Calculated properties

With rev-vdW-DF2, we obtain for a two-dimensional (2D) nanosheet of CdAlCl$_4$ [P-1] (1 layer) (remark: doubtful) a hole mass (harmonic mean over directions) of 4.032 m_e.

Calculations on MgCu$_2$SiSTe$_3$ [Cm] with BEEF-vdW yield a hole mass (harmonic mean over directions) of 0.320 m_e.